Simulation summary

| crystal | symmetry | system | theory | remark | result |
|---|---|---|---|---|---|
| amorphous In-Ga-Zn oxide (In:Ga:Zn = 1:2:1) | - | O atom (bonded to 1 In and 3 Zn at 1.94 to 2.15 Å), defect-free, quenched sample 3 | LAK on r2SCAN geometries | such values missed their lab check; a learned potential made the glass | ¹⁷O quadrupole coupling constant (C_Q) -1.55 MHz |
| diamond-cubic Ge | No. 227 | V_Ge, at the measured lattice, charge -3, spin 1/2, about C1 symmetry, nucleus: Ge with 4 Ge at 2.45 to 2.48 Å, 7.53 Å from the atom with the most spin | DD-PBE0 on HSE06 geometries | probably depends on the cell's size; sensitive to the k-mesh | net unpaired spin inside the atomic Voronoi polyhedron 0.028 electrons |
| the reaction NH3* → NH2* + H* on Si-terminated NiSi2(111) | - | - | harmonic transition-state theory on RPBE//rev-vdW-DF2 | - | log10 of the rate constant of the forward reaction in s⁻¹ at 200 °C 3.9; log10 of the rate constant of the forward reaction in s⁻¹ at 300 °C 5.3; log10 of the rate constant of the forward reaction in s⁻¹ at 400 °C 6.3; log10 of the reverse reaction rate per site in s⁻¹ at unit coverages and 300 °C 1.6; log₁₀ of the surface reaction probability per collision from the gas phase at 300 °C -7.5 |
| a-In₂O₃ | - | O atom (bonded to 4 In at 2.08 to 2.39 Å), sample 1, generated by quenching, no defect introduced | r2SCAN with semicore states | such values missed their lab check; a learned potential made the glass | ¹⁷O quadrupole coupling constant (C_Q) 1.99 MHz |
| wurtzite GaN | No. 186 | Zr_Ga, μi = μi(pure element) for every species | HSE | a hybrid suits this metal reservoir poorly; not checked against measurements | midgap formation energy -1.86 eV; equilibrium charge state for a mid-gap Fermi level 1 e; ΔEf(q = +1) with the Fermi energy at the VBM -3.46 eV |
| MgSiO₃ (amorphous) | - | reaction Si-O + NH3 → Si-NH2 + H-O of one molecule with one Si-O bond, attack on Si in one SiO4 unit, breaking a representative 1.61 Å bond to O with 1 Si and 3 Mg neighbors at 82°, 99° and 113° to that bond | transition-state theory on r2SCAN+rVV10 | not checked against measurements; a learned potential made the glass; other bonds change too; the search is unsure in glasses with a metal; includes the molecule's move from another atom, where it may react more easily; the attacked bond doesn't fully break; no tunnelling or back reaction | log10 rate coefficient (s⁻¹, molecule already at the bond, 400 °C) 1.9; log10 rate coefficient (s⁻¹, molecule already at the bond, 900 °C) 6.6 |
| non-crystalline In–Ga–Zn oxide with [In]:[Ga]:[Zn] = 1:1:2 | - | O atom (of those within 4 Å) whose 1s level changes most at an O vacancy (charge 0) | LAK with a full core hole on r2SCAN geometries | such values missed their lab check; a learned potential made the glass; some sites may ionize in a larger cell; some sites aren't minima in HSE06; some sites include a lasting rearrangement of the glass | first-moment (centroid) shift ΔE of the O K-edge absorption versus the same atom in the defect-free host, mean for 16 sites -0.01 eV; minimum signed shift among 16 sites of the O K-edge NEXAFS centroid from that of the same atom in the defect-free cell -0.37 eV; defect-induced shift of the O K-edge XAS centroid for the same atom (highest of 16 sites) 0.65 eV; 1σ dispersion of the change in X-ray absorption centroid position at the oxygen K edge over 16 sites 0.23 eV |
| non-crystalline In–Ga–Zn oxide with [In]:[Ga]:[Zn] = 3:1:1 | - | 17 O atoms (those within 4 Å of the defect) at an O vacancy holding two H (charge 0; as two H on metals; the missing O was bonded to 2 In and 2 Zn; nearest metals Zn at 1.9 Å, In at 2.2 Å, Zn at 2.5 Å, In at 2.5 Å and Zn at 3.0 Å) | r²SCAN | not checked against measurements; a learned potential made the glass | initial-state ⟨EB(defect) − EB(no defect)⟩ for the O 1s level of the same atoms 0.09 eV |
| Si-I | - | Ga_Si-B_Si complex, charge -1, spin 1/2, about C3v symmetry, nucleus: Si with 4 Si at 2.36 Å, 6.47 Å from the atom with the most spin, mean of 3 alike | DD-PBE0 on HSE06 geometries | probably depends on the cell's size; the isotropic part lacks core polarization | ²⁹Si a_iso -1.90 MHz; anisotropic HF interaction constant b for ²⁹Si (defined by A∥ = a + 2b) -1.79 MHz |
| amorphous SiO₂ bearing 1.4 free OH groups per nm² | - | ligand transfer O* + CCl4 → O-CCl3* + Cl*, which hands Cl to a top Si atom (originally bonded to 4 O), surface unit cell of 1.45 nm² | rev-vdW-DF2//r2SCAN+rVV10 | not checked against measurements; one patch of a glass that a learned potential made; the saddle may be that of another motion; the site is in a strained three-membered ring; the surface is metastable, as it has a lower form | reaction barrier with respect to the adsorbed reactant 2.18 eV; ETS − E_separated reactants 1.70 eV; barrier height for the reverse reaction 3.09 eV; Ea,overall (largest rise from any state to a later one) 2.18 eV |
| Mo | Im-3m | Sb on Mo's site at the 1/2⟨111⟩ 71° mixed dislocation, Burgers vector 1/2⟨111⟩, line along ⟨111⟩, glide plane (110), one defect per 8.1 Å of line | GGA-PBEsol | - | distance between Sb and its closest neighboring atom at the core 2.74 Å; q_Löwdin(Sb) at the dislocation core -0.02 e; core-centre distance of the minimum-energy site 2.3 Å; excess Voronoi volume of its most stable site in the clean dislocation core 12.4 % |
| 2H-WS2 (P63/mmc) with As on 2.08% of the S sites (7.7×10²⁰ cm⁻³) | - | bulk layered crystal, periodic array of neutral dopants, at the undoped r2SCAN+rVV10 lattice, no spin-orbit coupling | HSE06 on r2SCAN+rVV10 geometries | not checked against measurements | EV − EF 0.452 eV; conduction band minimum relative to the Fermi level 1.932 eV |
| reaction Al(CH3)3* → Al(CH3)2* + CH3* on Al-terminated θ-CuAl2(001) precovered with 1.6 hfac per nm² | - | 1.83 nm² cell, hfac: hexafluoroacetylacetonate | rev-vdW-DF2 | this method missed its lab check on clean surfaces' barriers; the surface itself rearranges; the barrier may be far too high, as the path may not begin at the reactant's lowest pose; the layer rearranges into a higher form than its reference, and a lower one may exist | activation energy from the adsorbed reactant 0.30 eV |
| amorphous In-Ga-Zn oxide (In:Ga:Zn = 2:3:1) | - | O atom (bonded to 1 In, 1 Ga and 1 Zn; 3.79 Å from the defect) at an O vacancy holding one H (charge -1; as H on metal; the missing O was bonded to 2 In, 1 Ga and 1 Zn; nearest metals In at 1.5 Å, In at 1.8 Å, In at 2.6 Å, In at 2.8 Å and Ga at 3.4 Å) | LAK on r2SCAN geometries | such values missed their lab check; a learned potential made the glass; metals trap two of the electrons, and in HSE06 such forms are almost never as stable as charge +1 | ¹⁷O quadrupole coupling constant (C_Q) -4.40 MHz |
| m-ZrO₂ | - | V_O-Cl_O complex, energetically preferred configuration in each charge state | DD-r2SCAN | its two charges lie on unlike sites or axes; not checked against measurements | transition level ε(+3/+2) measured from the VBM 4.16 eV; dε(+3/+2)/dP, referenced to the VBM -46 meV/GPa; pressure derivative of the (+3/+2) level depth below the conduction-band minimum 48 meV/GPa |
| the reaction H2O* + I* → HI* + OH* on Si-terminated CoSi2(111) | - | - | rev-vdW-DF2 | this method missed its lab check; no saddle, and the path may rise further; the top lies below the separated reactants or products | top of the proposed energy profile, referenced to the individually adsorbed reactants 0.65 eV |
| uncovered, distorted (100) face of TaN in its cubic phase | - | O atom (in CO; bonded to C, and to Ta of the surface) of reacted CO (turned into CNO (with N from the slab, on Ta)), areal coverage of 0.65 per square nanometer | r2SCAN+rVV10 | the thin slab distorts; the surface is metastable, as it has a lower form; includes a rearrangement of the slab; other products may be lower | internuclear distance of the oxygen-carbon bond 1.21 Å; adsorbate–substrate bond distance d(O–Ta) 2.33 Å; height above the topmost non-hydrogen atom of the adsorbate-free surface 1.6 Å |
| bare TiN(100) | - | reaction Mo(PhEt)2 → Mo(PhEt)* + PhEt* (Mo(PhEt)2 = bis(ethylbenzene)molybdenum) at a full inhibitor layer of bis(dimethylamino)dimethylsilane (bound by SiMe2(NMe2)2 → SiC4H12N* + C2H6N*; 1.1 per nm²), less one molecule per cell,, 1.78 nm² cell | rev-vdW-DF2//r2SCAN+rVV10 | not checked against measurements; a structure isn't fully relaxed | reaction energy with the products still adsorbed, referenced to the separated reactants -1.89 eV |
| 3C-SiC | - | Zn_C, defect charge +4, off-center Zn resembling an interstitial next to a vacancy, scattering by free carriers excluded, 1e20 defects per cm³ | r2SCAN + T-matrix and Boltzmann transport | this method missed its lab check on dopants that give free carriers; the defect's scattering is probably a little low | average inverse phonon lifetime due to defects at 2 THz 1.1 ns⁻¹; average inverse phonon lifetime due to defects at 3 THz 43 ns⁻¹; average inverse phonon lifetime due to defects at 4 THz 120 ns⁻¹; average inverse phonon lifetime due to defects at 6 THz 110 ns⁻¹; average inverse phonon lifetime due to defects at 8 THz 190 ns⁻¹; average inverse phonon lifetime due to defects at 12 THz 140 ns⁻¹ |
| In-Zn-O in the amorphous phase (In:Zn at. ratio 5:1) | - | Zn atom (neighbours O at 1.92, 1.93 and 1.95 Å; nearest metal In at 2.92 Å; 2.06 Å from the defect) at an O vacancy (charge +1; the missing O was bonded to 1 In and 2 Zn; nearest metals In at 1.7 Å, Zn at 2.1 Å, Zn at 2.7 Å, In at 3.6 Å and In at 3.6 Å) | r²SCAN | not checked against measurements; a learned potential made the glass; the isotropic part lacks core polarization; this form is never the stable one in HSE06 | isotropic ⁶⁷Zn hyperfine coupling constant 31.5 MHz; smallest-magnitude principal value of the ⁶⁷Zn hyperfine tensor 22.8 MHz; principal ⁶⁷Zn hyperfine coupling constant of intermediate magnitude 26.7 MHz; principal value of A(⁶⁷Zn) with the largest magnitude 45.1 MHz |
| In-Zn-O in the amorphous phase (In:Zn at. ratio 1:2) | - | Zn atom (bonded to 4 O at 1.92 to 2.02 Å), sample 1, generated by quenching, no defect introduced | r²SCAN | such values missed their lab check; a learned potential made the glass | ⁶⁷Zn quadrupolar coupling constant C_Q 29.5 MHz; EFG asymmetry parameter η 0.18 |
| sinoite (Si₂N₂O) | - | V_O-V_O complex, charge -1, spin 1/2, about Cs symmetry, nucleus: N with 3 Si at 1.72 to 1.80 Å, 4.36 Å from the atom with the most spin, mean of 2 alike | DD-PBE0 on HSE06 geometries | - | ¹⁴N Fermi contact hyperfine constant 17.4 MHz; dipolar hyperfine coupling T of ¹⁴N (A∥ = A_iso + 2T) 0.89 MHz; CQ(¹⁴N) -2.27 MHz; net unpaired spin inside the atomic Voronoi polyhedron 0.025 electrons |
| B3 AlP | - | Wᵢ | r²SCAN | the spin is unsure; a lower state may be missing | W site-projected magnetic moment inside the PAW augmentation sphere, defect charge +1 0.66 Bohr magnetons |
| Al2O3 on In-terminated InAs(001) | - | O atom (bonded to 4 Al at 1.78 to 2.28 Å; 3.1 Å into the amorphous Al2O3 from the interface) in a stack | r2SCAN ΔSCF on HSE06 geometries | atoms' shifts narrowly missed their lab check; one small model of the interface | ΔEB(O 1s) referenced to the average line position inside the a-Al₂O₃ layer -0.55 eV |
| Rh₂Si | No. 62 | jump of one matrix rhodium atom into an adjacent vacant rhodium site, migration path of length 2.81 Å and fractional vector [0.32, -0.5, 0.14] within one Rh sublattice, Wyckoff position 4c, closest neighbor Si at 2.39 Å | r2SCAN + a wind-force scattering model | this method missed its lab check; its sign is often wrong in transition metals | wind effective charge–resistivity product K for current along the hop direction (negative if the atom is pushed with the electrons) -176 μΩ-cm; product of wind effective charge and resistivity, K = ρZ*_wind, current along the a axis (negative if the atom is pushed with the electrons) 57 μΩ-cm; wind-force coefficient for electromigration, K = ρZ*_wind, with j ∥ b (negative = force in the direction of electron flow) -332 μΩ-cm |
| bare Ru(0001) surface versus a methylated amorphous SiO₂ surface used to model SiOCH, with 2.8 Si-CH₃ and 1.4 OH per nm² | - | initial uptake of tricarbonyl(trimethylenemethane)ruthenium after the inhibitor butylphosphonic acid (100 Pa; a layer with a one-molecule gap in each cell wherever it stays, which leaves SiOCH with none), p_precursor = 10 Pa | transition-state theory on rev-vdW-DF2//r2SCAN+rVV10 (no better than guessing on published processes) | this method missed its lab check on sticking probabilities; first steps on ideal surfaces, not a film's selectivity; one patch of a glass that a learned potential made; the slab may have a lower form; this approach missed its lab check on selectivity; uptake on Ru(0001) is rough; uptake on SiOCH may be too low | log10 of the uptake selectivity for Ru(0001) over SiOCH (ratio of rates) at 150 °C -17.4 |
| OsSi | Pm-3m | antisite disorder, long-range order parameter 0.75, where 1 is ordered and 0 random, atoms at rest, averaged over directions | PBEsol + Kubo-Greenwood | not checked against measurements; the true value may be far higher, owing to localization; run without spin, though such a defect may be magnetic; spin-orbit coupling, which is left out, would probably raise it; the lattice partly rebuilt itself on relaxing | ρ0 298 μΩ-cm |
| gas-phase reaction [Cu(triaz)]2 → 2 Cu(triaz) | - | triaz: 1,3-diisopropyltriazenido | ωB97M-V//PBE0-D3(BJ) | not checked against measurements; the functionals disagree widely | 298 K dissociation enthalpy 402.5 kJ mol⁻¹; ΔG (298 K, 1 bar) 333 kJ mol⁻¹; ΔG (500 K, 1 bar) 286 kJ mol⁻¹; ΔG (700 K, 1 bar) 239 kJ mol⁻¹ |
| h-BN | P63/mmc | vacancy of N next to interstitial H, at the measured lattice, charge +1, spin 1/2, about Cs symmetry, nucleus: B with 1 H at 1.22 Å and 2 N at 1.42 Å, 2.77 Å from the atom with the most spin | PBEsol on HSE06 geometries | this charge is never the stable one | isotropic component of the boron-11 hyperfine interaction 80.3 MHz; A_dip(¹¹B) (A∥ = A_iso + 2A_dip) 8.94 MHz; CQ(¹¹B) 3.81 MHz; net unpaired spin inside the atomic Voronoi polyhedron 0.062 electrons |
| gas-phase EI fragmentation AlH₃(CO) + e⁻ → [AlH₂(CO)]⁺ + H + 2e⁻ | - | - | r2SCAN-D4//ωB97X-D3(BJ) | not checked against measurements | 0 K thermochemical threshold energy 10.18 eV |
| hydroxylated wurtzite ZnO(0001) (5.6 bridging OH/nm²) | - | C atom (in C2H5S; bonded to 3 H and C) of reacted EtSH (split into C2H5S (on Zn) and H (on O)), areal coverage of 0.92 per square nanometer | r2SCAN ΔSCF on r2SCAN+rVV10 geometries | its lab check passed, but had no case like this; the slab has an unscreened polarization field; the slab's own field lowers the top's lines by roughly 0.2 eV against the substrate's; other products may be lower | BE(C 1s) relative to E_vac of the surface prior to adsorption (single-line experimental calibration) 288.55 eV |
| non-crystalline In–Ga–Zn oxide with [In]:[Ga]:[Zn] = 3:1:2 | - | O atom (bonded to 3 In and 1 Zn; 2.93 Å from the defect) at an O vacancy holding one H (charge -1; as H on metal; the missing O was bonded to 2 In and 2 Zn; nearest metals In at 1.3 Å, In at 1.7 Å, In at 2.8 Å, Zn at 3.8 Å and Ga at 3.8 Å) | HSE06 on r2SCAN geometries | such values missed their lab check; a learned potential made the glass; metals trap two of the electrons, and in HSE06 such forms are almost never as stable as charge +1 | ¹⁷O quadrupole coupling constant (C_Q) 1.00 MHz |